Simulation summary

| Formula | Space group | System | Theory | Remark | Computed surface band gap [eV] |
|---|---|---|---|---|---|
| In2SrBa2O6(103) slab | I4/mmm, No. 139 | Ba-terminated, with O beneath | r2SCAN meta-GGA | - | 0.66 |
| alumotantite (TaAlO4) | - | (010)-oriented surface, terminated by 2 O, with Al beneath | r2SCAN meta-GGA | - | 3.65 |
| Tb3GaO6 | Cmc21 | (010) surface, ending in 2 O over O | r2SCAN meta-GGA | 4f levels left out | 3.02 |
| CoAuS2 | R-3m | (01-15) surface, ending in half a plane of Au over S | r2SCAN meta-GGA | - | 0.46 |
| CdMg2Te3(010) slab | Cc, No. 9 | MgCdTe2-terminated, with Mg2Te2 beneath | r²SCAN+rVV10 | - | 2.40 |
| CuCaAs(10-12) slab | P6_3/mmc, No. 194 | CuAs-terminated, with 2 Ca beneath | r2SCAN meta-GGA | - | 0.00 |
| Ni2MgO3(101) slab | Immm, No. 71 | NiO-terminated, with MgO beneath | r²SCAN+U | - | 2.87 |
| BaCF | C2/m | (001) surface, ending in F over Ba | r2SCAN meta-GGA | - | 3.58 |
| Ag6BaF12(0001) slab | R-3m, No. 166 | Ag6BaF12-terminated, with Ag6BaF12 beneath | r2SCAN meta-GGA | - | 0.00 |
| Ca7NbSi2N9 | P21/m | (111) surface, ending in N over 5 Ca | r2SCAN meta-GGA | - | 1.81 |
| SnGa2MgAs4(001) slab | I-42m, No. 121 | terminated by a half-occupied layer of Ga, with 2 As beneath | r²SCAN+rVV10 | - | 0.82 |
| BeTe | F-43m | (110) surface, ending in BeTe over BeTe | r2SCAN meta-GGA | - | 2.01 |
| InHgPSe(11-20) slab | R3m, No. 160 | InHgPSe-terminated, with InHgPSe beneath | r²SCAN+rVV10 | - | 0.24 |
| Sr2RuO5 | Pnma | (101) surface, ending in 2 O over Sr, O and Sr2RuO3 | r2SCAN meta-GGA | - | 0.26 |
| ZnO(11-20) slab | P6_3mc, No. 186 | ZnO-terminated, with ZnO beneath | r2SCAN meta-GGA | - | 1.15 |
| TiZrPb2O6(11-20) slab | R3m, No. 160 | O-terminated, with a half-occupied layer of O and Pb2ZrTiO2 beneath | r2SCAN meta-GGA | - | 2.80 |
| CaS3O10(010) slab | P2_1/c, No. 14 | terminated by O (out of SO), with O, O, S (out of SO) and SO beneath | r2SCAN meta-GGA | - | 5.58 |
| TlSbTe2(10-11) slab | R-3m, No. 166 | terminated by a half-occupied layer of Tl, with Te beneath | r²SCAN+rVV10 | - | 0.20 |
| ordered CdTe0.75S0.25(110) slab | Pmn2_1, No. 31 | CdS-terminated, with CdTe beneath | r²SCAN+rVV10 | - | 1.22 |
| BiAuOTe | P4/nmm | (102) surface, ending in AuO over Te | r2SCAN meta-GGA | - | 0.25 |
| Al2Ba3P4(001) slab | Pnma, No. 62 | Ba-terminated, with P beneath | r²SCAN+rVV10 | - | 1.44 |
| LaAlH6 | R-3m | (01-12) surface, ending in H over 2 H | r2SCAN meta-GGA | - | 2.30 |
| monoclinic CsHSO4(100) slab | - | O-terminated, with O and Cs beneath | r2SCAN meta-GGA | - | 6.08 |
| CeLiP4O12(001) slab | C2/c, No. 15 | terminated by O (out of PO2), with O, PO (out of PO2) and PO beneath | r²SCAN+U | - | 1.83 |